Simulation summary

At the r2SCAN level, a freestanding NW (wire axis ∥ [110], D = 0.47 nm) of ScAl$_3$ (space group Pm$\bar{3}$m) (one 6-atom Al$_4$Sc$_2$ unit per period, alternative magnetic configuration with atomic moments totaling 0.17 μB, the largest 0.08 μB) shows a relative energy per 6-atom cell (above its nonmagnetic state) of 0.009 eV.